Computed values

formula & system & functional & remark & result \\
\hline
hydroxylated monoclinic HfO2(001), with 7.6 bridging OH per nm² & C atom (bonded to H and 2 C; one of 5 alike) of intact adsorbed aniline, coverage 0.95 per nm² & r2SCAN on r2SCAN+rVV10 geometries & - & atoms-in-molecules (AIM) charge on C in the ground state 0.02 e; Bader atomic charge q(C) in the core-hole final state, hole charge counted -1.25 e; increase in the adsorbate's Bader electron population with the core hole (an overestimate of the charge transfer) 0.10; highest minus lowest initial-state C 1s core-level shift (CLS) among like atoms 0.18 eV \\
bare Mo(110) & C atom (bonded to O and 3 C; C-O 1.42 Å, C-C 1.53 Å) of intact adsorbed Hf(OtBu)4, coverage 0.65 per nm² & r2SCAN on r2SCAN+rVV10 geometries & - & atoms-in-molecules (AIM) charge on C in the ground state 0.60 e \\
bare (10-10) face of beta-Si3N4 & C atom (bonded to 2 C and N) of intact adsorbed aniline, adsorption density 0.76 nm⁻² & r2SCAN on r2SCAN+rVV10 geometries & at best metastable, as a reacted form is lower; a bond of the surface opens; less sure, as electrons probably drifted into a level that the hole pulls down & Bader atomic charge q(C) in the core-hole final state, hole charge counted -0.87 e; increase in the adsorbate's Bader electron population with the core hole (an overestimate of the charge transfer) 0.27 \\
bare monoclinic ZrO2(-111) & C atom (bonded to 3 H and Si; one of 3 alike) of intact adsorbed SiHMe3, coverage 0.75 per nm² & r2SCAN on r2SCAN+rVV10 geometries & at best metastable, as a reacted form is lower & atoms-in-molecules (AIM) charge on C in the ground state -0.75 e; Bader atomic charge q(C) in the core-hole final state, hole charge counted -1.41 e; increase in the adsorbate's Bader electron population with the core hole (an overestimate of the charge transfer) 0.09; highest minus lowest initial-state C 1s core-level shift (CLS) among like atoms 0.27 eV \\